DFT results

Q: What does rev-vdW-DF2 give for solid Ca(C13H22N)2 (C13H22N has SMILES Cc1c(C)c(CCN(C)C)[c-](C)c1C) (molecular crystal, space group R-3c, 6 formula units per primitive cell, hypothetical packing copied from the Ba analogue)?
A: The average Ca–C bond length is 2.712 Å, the average Ca–N bond length is 2.705 Å, the shortest non-bonded C...H distance between molecules is 2.71 Å, the closest intermolecular C···C contact is 3.36 Å and the closest intermolecular H···H contact is 2.31 Å.